Computed values

DFT (r2SCAN) run on tetragonal BaIrP2Rh (No. 119) finished: V/N = 19.9 Å^3/atom